Compound; Space group; Theory; Remark; Result
Na5OsO6; C2/m; DFT-r2SCAN; -; "Neel temperature 54 K; mean field temperature 75 K; Curie Weiss temperature 39 K; magnon bandwidth 66 meV; fastest magnon speed 12 km/s; slowest magnon speed 5.1 km/s"
La2PtCu4Ga3; P-4m2; DFT-r2SCAN; -; "electrons per atom (filled shells, La 5d) 2.2; band centre from the Fermi level (filled shells, La 5d) -2.53 eV; electrons per atom (filled shells, La 4f) 0.2; band centre from the Fermi level (filled shells, La 4f) -1.84 eV; electrons per atom (filled shells, Pt 5d) 9.1; band centre from the Fermi level (filled shells, Pt 5d) -3.21 eV"
FeNi2Pd8; C2/m; DFT-r2SCAN; -; "plasma frequency 4.40 eV; rms Fermi velocity 3.77 ×10⁵ m/s; resistivity times mean free path 13.9 ×10⁻¹⁶ Ω m²; lowest plasma frequency 4.03 eV; highest plasma frequency 4.90 eV; resistivity times mean free path along best axis 12.8 ×10⁻¹⁶ Ω m²"
ordered Cs1.5K0.5Se; P-4m2; r²SCAN+rVV10; -; volume 46.0 Å³/atom
Tl2ThSe3; C2/m; r²SCAN+rVV10 shifted to the HSE06 gap; -; "calculated onset above band gap 0.27 eV; onset of direct absorption at 10 per μm 2.90 eV; direct absorption at 589 nm 0.00 per μm; efficiency of an ideal solar cell 0.5 μm thick by direct absorption 8.9 %"
Ca4Mn3AlO10; Pm; DFT-HSE06; -; calculated band gap 1.69 eV
ZrNi2P2; I4/mmm; DFT-r2SCAN; -; states at the Fermi level 0.30 per eV per atom
FrK5Br6; C2/m; r²SCAN+rVV10 shifted to the HSE06 gap; -; "onset of direct absorption at 1 per μm 5.48 eV; calculated onset above band gap 0.05 eV; onset of direct absorption at 10 per μm 6.26 eV; direct absorption at 589 nm 0.00 per μm; efficiency of an ideal solar cell 0.5 μm thick by direct absorption 0.0 %"
Y4Ge3; I-43d; DFT-r2SCAN; metallic, and in good metals electrons carry most of the heat; "bulk over shear modulus 1.55; longitudinal sound speed 4.92 km/s; transverse sound speed 2.90 km/s; mean sound speed 3.21 km/s; Debye temperature 328 K; minimum lattice thermal conductivity 0.70 W/(m K)"
AgZnCo2F8; Cmmm; r²SCAN+U; -; "nearest neighbours (Co–F) 1.98 Å; nearest neighbours (Zn–F) 2.02 Å; nearest neighbours (Ag–F) 2.10 Å"
NaLi3BaB6O12; R-3; DFT-r2SCAN; -; "mean Bader charge (Na) 0.88 e; mean Bader charge (Li) 0.90 e; mean Bader charge (Ba) 1.68 e; mean Bader charge (B) 2.42 e; mean Bader charge (O) -1.65 e"
Rb2ReOCl5; I4mm; DFT-HSE06; -; "calculated least direct gap 2.15 eV; calculated band gap with spin-orbit coupling 2.13 eV; calculated least direct gap with spin-orbit coupling 2.21 eV"
Nb3SnC2; P6_3/mmc; DFT-r2SCAN; -; states at Fermi level with spin-orbit coupling 0.48 per eV per atom
LaMg11Ag; C2/m; DFT-r2SCAN; -; "unscreened plasma energy of free electrons 3.98 eV; least unscreened plasma energy over polarisations 3.24 eV; lowest plasmon 10.51 eV; plasmonic quality −ε1/ε2 at 633 nm 1.1; sunlight absorbed by an opaque piece 25 %; daylight through a 10 nm film 23 %"
Y3Ni4Ge4; Immm; DFT-r2SCAN; -; states at the Fermi level 0.53 per eV per atom
BiCuIn4Se8; R3m; r²SCAN+rVV10; -; "field gradient Vzz (Bi) -4.39 ×10²¹ V/m²; field gradient's asymmetry (Bi) 0.00; quadrupole coupling size (Bi) 44.8 MHz; highest NQR line (Bi) 7.47 MHz; field gradient Vzz (Cu) -0.98 ×10²¹ V/m²; field gradient's asymmetry (Cu) 0.00"